First-principles data

ScInGa2N4 [C2/m] was studied in DFT (PBEsol), where its mean atomic volume equals 10.6 Å^3/atom.